Computed values

Mg5ZnO6 (P4/mmm), Al substituting for Zn, 1 in 4 by DFT (LDA) -> calculated widest gap near the Fermi level 2.566 eV, calculated gap between filled and empty levels 0.000 eV
Al5As3Sb2 (Cm) by WC -> calculated widest gap near the Fermi level 0.987 eV, calculated gap between filled and empty levels 0.987 eV
In3GaAl4N8 (P3m1), V_{N}⁰ (site 7 of 8), 48-atom simulation cell by r2SCAN+D4 -> calculated widest gap near the Fermi level 0.658 eV, calculated gap between filled and empty levels 0.000 eV
CaGeO3 (R-3) by PBE0 -> calculated widest gap near the Fermi level 6.441 eV, calculated gap between filled and empty levels 6.441 eV